DFT results

At the r2SCAN+rVV10 level, a free-standing (111) film of 3 cation layers cut from monoclinic (P21/c) HfO2 (with 4 H2O taken up on each face per 49 Å² cell) (remark: not checked against measurements) shows an energy above the monoclinic bulk (space group P21/c), with H₂O referenced to the free molecule at 0 K of -82.7 meV per cation.